Computed values

## L10 PtZn
LAK results
remark: not checked against measurements
G/A (ballistic) across (001): 0.848 ×10¹⁵ S/m²
G/A (ballistic) across (100): 0.664 ×10¹⁵ S/m²
G/A (ballistic) across (110): 0.614 ×10¹⁵ S/m²
G/A (ballistic) across (101): 0.720 ×10¹⁵ S/m²
G/A (ballistic) across (111): 0.679 ×10¹⁵ S/m²
orientation-averaged ballistic conductance per unit area: 0.704 ×10¹⁵ S/m²

## amorphous indium gallium zinc oxide with an atomic ratio of In:Ga:Zn = 1:1:4, Ga atom (neighbours O at 1.80, 1.82, 1.85 and 1.94 Å; nearest metal Zn at 2.67 Å; 3.08 Å from the defect) at an O vacancy (charge +2; the missing O was bonded to 2 Ga and 1 Zn; nearest metals Zn at 2.6 Å, Ga at 3.0 Å, Zn at 3.1 Å, Ga at 3.1 Å and In at 3.1 Å)
LAK on r2SCAN geometries results
remark: such values missed their lab check; a learned potential made the glass; includes a lasting rearrangement of the glass
⁷¹Ga quadrupolar coupling constant C_Q: 22.3 MHz
quadrupole asymmetry parameter η: 0.64

## Hf(HCl)(NH) adsorbed on the Hf/N termination of HfN(100)
r2SCAN+rVV10//rev-vdW-DF2 results
remark: the same calculation in rev-vdW-DF2 missed its lab check; the program warned about an electronic state; some starts fell apart, so it may be short-lived
formation energy w.r.t. Hf(s) + HCl(g) + NH3(g) + H2(g): -0.19 eV

## a-Ga-Zn-O (cation ratio Ga:Zn = 1:2), O atom (neighbours Zn at 1.87 Å (which has 3 O), Zn at 1.88 Å (4 O), Zn at 1.98 Å (4 O); 2.46 Å from the defect) at interstitial H (charge 0; as a hydroxyl; nearest metals Ga at 2.4 Å, Zn at 2.5 Å, Ga at 2.6 Å, Zn at 2.7 Å and Zn at 2.8 Å)
LAK on r2SCAN geometries results
remark: a learned potential made the glass; this form is never the stable one in HSE06
s-orbital spin population in the atom's PAW sphere: 0.008 electrons
p contribution to the atom's net spin in its projector augmented-wave (PAW) sphere: 0.062 electrons

## the gas-phase dissociative electron attachment e⁻ + H2S → SH + H⁻
ωB97M-V//ωB97X-D3(BJ) results
remark: not checked against measurements
thermodynamic threshold energy at 0 K: 3.10 eV

## trigonal Te (P3121), As on Te's site
HSE06 + a hydrogenic model with r2SCAN's band mass results
remark: an unsure finite-size correction; spin-orbit coupling matters here, and is left out; this method missed its lab check
acceptor ionization energy (1-/0): 0.00 eV
(1-/0) acceptor level below the conduction band: 0.72 eV

## β-Ga2O3 (C2/m), interstitial O, charge -1, spin 1/2, about Ci symmetry
DD-PBE0 on HSE06 geometries results
remark: this charge is never the stable one
summed spin population Σρ(Ga): -0.03 electrons
summed spin population Σρ(O): 1.03 electrons

## 4H-SiC (P63mc), interstitial C next to interstitial O, 4H polytype, charge +1, spin 1/2, about Cs symmetry, nucleus: Si with 4 C at 1.86 to 1.88 Å, 2.76 Å from the atom with the most spin, mean of 2 alike
hybrid DFT (HSE06) results
net unpaired spin inside the atomic Voronoi polyhedron: 0.037 electrons
s-orbital spin population in the atom's PAW sphere: 0.010 electrons
l = 1 component of the spin population in the atom's PAW sphere: 0.018 electrons
d contribution to the site's PAW-sphere spin magnetisation: 0.003 electrons

## Ir(C2H4)Cl2 adsorbed on Ir(111)
RPBE//rev-vdW-DF2 results
remark: the same calculation in rev-vdW-DF2 missed its lab check; some starts fell apart, so it may be short-lived
formation energy w.r.t. Ir(s) + CH4(g) + HCl(g) + H2(g): 1.96 eV

## NiAs-type IrSn (P63/mmc), (11-20) top surface, current in that plane and perpendicular to [0001], single crystal with fully diffuse surfaces
r2SCAN + a Boltzmann size-effect model results
remark: not checked against measurements; its bulk resistivity comes from a calculation that missed its lab check
295 K resistivity of a square nanowire, 5 nm × 5 nm cross-section: 26.9 uOhm cm
295 K resistivity of a square nanowire, 10 nm × 10 nm cross-section: 17.2 uOhm cm
295 K resistivity of a square nanowire, 20 nm × 20 nm cross-section: 12.4 uOhm cm

## conversion of [Si(OH)4] to [Si(C2HO4)(OH)3(H2O)] by uptake of one C2H2O4 molecule in water, ligand, in any protonation state: oxalate
LC-ωPBE-D3(BJ)/SMD//B3LYP-D4 with no outer waters results
remark: not checked against measurements, and ωB97M-V/SMD's mean absolute error on binding constants is 8.1 log units
common logarithm of the reaction equilibrium constant at 25 °C: -8.1

## Mo(110) (clean surface), F atom (bonded to B, and to Mo of the surface; one of 3 alike) of intact adsorbed BF3, adsorbed at an areal density of 0.89/nm²
PBEsol ΔSCF on r2SCAN+rVV10 geometries results
remark: its lab check passed, but had no case like this
fluorine 1s electron binding energy below the Fermi level after calibration against a single experimental peak: 686.10 eV

## amorphous In-Ga-Zn oxide (In:Ga:Zn = 1:3:6), O atom (bonded to 2 Ga and 2 Zn; 2.83 Å from the defect) at interstitial H (charge -1; as H on metal; nearest metals Ga at 1.6 Å, Zn at 1.9 Å, Ga at 2.5 Å, Zn at 3.2 Å and Zn at 3.5 Å)
HSE06 on r2SCAN geometries results
remark: such values missed their lab check; a learned potential made the glass; usually not the lowest form at this charge; the sign means little, as η is near 1
¹⁷O C_Q: 2.64 MHz

## gas-phase reaction Ru(EtCp)Et(CO)2 + NH3 → Ru(EtCp)(NH2)(CO)2 + C2H6
PBE0-D3(BJ) results
remark: not checked against measurements; the barrier from the reactants' complex may be much higher
Δ‡H (one step, 298 K, from separated reactants): 222.7 kJ mol⁻¹
ΔS^‡ of the elementary step at 298 K and 1 bar, vs. separated reactants: -140 J/(mol K)

## H interstitial near the amorphous HfO2/amorphous InGa3Zn2O8 interface, on the a-InGa3Zn2O8 side, 0.6 Å from interface 2, bonds: 1 O at charge +1, 1 Ga and 1 Hf at charge -1
hybrid DFT (HSE06) results
remark: one site in one model; one charge is only metastable; the glass itself may hold the carrier; this method missed its lab check; includes rebonding
mass-weighted structural difference between the equilibrium geometries in charge states +1 and -1: 15.3 amu^½ Å

## gas-phase ion-pair formation e⁻ + GeHMe → GeMe⁺ + H⁻ + e⁻
ωB97M-V//ωB97X-D3(BJ) results
remark: not checked against measurements
thermodynamic threshold energy at 0 K: 9.02 eV

## *SiH3SiHSiH3 → *SiH3SiH + *SiH3 on the Si-terminated (10-12) facet of TaSi2
rev-vdW-DF2 results
remark: not checked against measurements; an adsorbate has partly split
energy change of the surface reaction, each species adsorbed on its own: -0.79 eV

## MgAl2O4 in non-crystalline form, reaction Mg-O + H2O → Mg-OH + H-O of one molecule with one Mg-O bond, at one 2.14 Å bond picked for a low product, with the attacked Mg bonded to 5 O, and the leaving O to 2 Al and 2 Mg at angles of 106°, 116° and 130° to the bond
transition-state theory on r2SCAN+rVV10 results
remark: not checked against measurements; a learned potential made the glass; other bonds change too; the search is unsure in glasses with a metal; includes a lasting rearrangement of the glass; no tunnelling or back reaction
reaction rate per bond at 400 °C in equilibrium with a gas reservoir at 1 bar (log10 of the value in s⁻¹): 3.3
reaction rate per bond at 900 °C in equilibrium with a gas reservoir at 1 bar (log10 of the value in s⁻¹): 3.7

## C-alloyed polar Pca2₁ HfO2 with C on 6.25% of cation sites, no applied stress, random alloy modelled by one Hf30C2O64 SQS, single-domain, axis convention: 1 the longest axis, 3 parallel to P on the fluorite-referenced branch
hybrid DFT (HSE06) results
remark: not checked against measurements
elastic stiffness constant C44: 82 GPa
elastic stiffness constant C55: 73 GPa
elastic stiffness constant C66: 110 GPa

## a free-standing (101) film of 6 cation layers cut from polar orthorhombic (Pca21) HfO2, polar axis c, bare
r2SCAN on r2SCAN+rVV10 geometries results
remark: not checked against measurements; includes the effect of the field from its faces' net charge; it may have no barrier to the lower form; only metastable
surface excess energy per unit area relative to the parent crystal, averaged over both sides: 2.083 J/m²
excess energy over the monoclinic bulk crystal (space group P21/c): 850.5 meV per cation

## CaF2 (Fm-3m), Cl on F's site
DD-RSH-CAM results
remark: a further charge may be stable
lowest stable charge state: 0.00 e

## solid Al2(NHtBu)2Cl4, molecular crystal, space group P21/c, 2 formula units per primitive cell, hypothetical packing copied from the Ga analogue
PBE0-D4//rev-vdW-DF2 results
remark: the same calculation in rev-vdW-DF2 missed its lab check on differences between like compounds; melting and decomposition are ignored; this method overstates metal-organics' vapor pressures, on average over tenfold; a very soft mode may overstate the entropy and pressure
log₁₀[p_vap(25 °C)/Pa]: -1.1
log₁₀[p_vap(100 °C)/Pa]: 2.5
log₁₀[p_vap(150 °C)/Pa]: 4.1
log₁₀[p_vap(200 °C)/Pa]: 5.4
T_sub(P_vap = 1 Torr): 365 K

## reaction Ta(N(CH3)2)2(NH)* → Ta(N(CH3)2)2* + NH* on N-terminated ε-TaN(10-11)
r2SCAN+rVV10//rev-vdW-DF2 results
remark: this method puts whole depositions too far uphill
energy change of the surface reaction, each species adsorbed on its own: 0.55 eV

## gas-phase reaction AuCl(NH3) → AuCl + NH3
a collision-limit estimate on ωB97M(2)//PBE0-D3(BJ) results
remark: not checked against measurements
upper-bound log10 k(p→∞) at 200 °C, with k in s⁻¹: -4.0
upper-bound log10 k(p→∞) at 300 °C, with k in s⁻¹: -0.3
upper-bound log10 k(p→∞) at 400 °C, with k in s⁻¹: 2.3

## ZnInGaO4 (R3m), substitutional rhodium impurity at the zinc site
hybrid DFT (HSE06) results
ZPL of the conduction-band-to-defect transition (initial charge state +2): 1.85 eV
reorganisation energy λ for electron capture by a centre of charge +2: 1.14 eV
mean phonon energy of the q → q − 1 electron-capture transition with q = +2: 73 meV
Huang–Rhys factor (lower bound) for electron capture in the +2 charge state: 15.5
classical electron capture barrier for charge state +2: 0.11 eV

## MoO2(CH3)Br···Al(CH3)2Br product complex formed by gas-phase ligand exchange between MoO2Br2 and Al(CH3)3, multiplicity = 1
ωB97X-D3(BJ) results
Mo–Br separation for the bond that undergoes scission in the reaction: 2.84 Å
Mayer bond order of the reaction's scissile Mo–Br bond: 0.52
Al–C separation for the bond that undergoes scission in the reaction: 4.09 Å
Mayer bond order of the reaction's scissile Al–C bond: 0.00
r(Mo–C) for the bond made in the reaction: 2.09 Å
Mo–C Mayer BO (bond made in the reaction): 1.14

## Ce-alloyed polar Pca2₁ ZrO2 with Ce on 6.25% of cation sites, film orientation (111), biaxial strain +3%, alloy model: one Zr30Ce2O64 SQS, domain state: single, tensor axes: 1 = long axis, 3 = P direction from the fluorite reference
DFT-LDA results
remark: not checked against measurements
elastic stiffness constant C44: 70 GPa
elastic stiffness constant C55: 44 GPa
elastic stiffness constant C66: 83 GPa

## clean Si(001)-(2×1) surface, ε_xx = ε_yy = +1.5%, reaction Ge2H6(g) → GeH3* + GeH3* (dissociative adsorption; the two halves go to facing atoms of two dimer rows) at whichever two nearby dimer atoms give the lowest path (bare Si and bare Si), A = 2.44 nm² per surface cell
HSE06-D3(BJ)//r2SCAN+rVV10 results
remark: not checked against measurements
E_ads of the unreacted molecule (negative = bound): -0.62 eV
reaction energy at the most stable site found, from separated reactants to product: -2.78 eV

## CaCo2Si2 (I4/mmm), r2SCAN-relaxed structure
r2SCAN + Boltzmann transport with a constant mean free path results
remark: not checked against measurements
transverse Lorentz-force magnetoresistance Δρ/ρ (mean over three axes, B × MFP = 100 T nm): 0.41 %
transverse Lorentz-force magnetoresistance Δρ/ρ (mean over three axes, B × MFP = 1000 T nm): 13 %
orbital Δρ_∥/ρ_0 averaged over three axes at Bℓ = 100 T·nm: 0.12 %
orbital Δρ_∥/ρ_0 averaged over three axes at Bℓ = 1000 T·nm: 5.6 %

## aqueous-phase [CrO(O2)2(H2O)], roughly pentagonal pyramidal, singlet, ligand bound by 4 O; ligand, in any protonation state: peroxide
B3LYP-D4/C-PCM with no outer waters results
internuclear distance between the most positively charged H and the O bonded to it: 0.975 Å
zero-point energy: 110.2 kJ mol⁻¹
CN of Cr: 6

## the reaction H2* → 2 H* on Ru/Si-terminated CsCl-type RuSi(110)
RPBE//rev-vdW-DF2 results
transition-state energy relative to the adsorbed reactant: 0.10 eV
transition-state energy referenced to the vapour-phase reactant: -0.03 eV

## (Na, In)-codoped w-ZnO with Na on 4.17% and In on 4.17% of cation sites, zero external stress, random alloy modelled by one Zn44Na2In2O48 SQS
DFT-LDA results
remark: the same calculation in r2SCAN+rVV10 missed its lab check
optical dielectric constant normal to the c-axis: 5.14
electronic dielectric constant along [0001]: 5.17